Calculated properties

When CuInSn (space group F-43m) is calculated with r²SCAN, the a-axis length is 6.349 Å, the calculated density is 7.711 g/cm3 and the average nearest-neighbor distance ⟨dNN⟩ is 2.749 Å.